Computed values

formula	space group	system	theory	thermopower S with 1e+18 carriers/cm³ at 300 K [μV/K]	thermopower S with 1e+19 carriers/cm³ at 300 K [μV/K]	thermopower S with 1e+20 carriers/cm³ at 300 K [μV/K]	thermopower S with 1e+21 carriers/cm³ at 300 K [μV/K]
boron disulfide	P21/c, no. 14	hole transport	r2SCAN+SOC	684	486	291	111
ZrCu2Te3	C2/m, no. 12	electron carriers	HSE06+SOC	-318	-307	-126	-12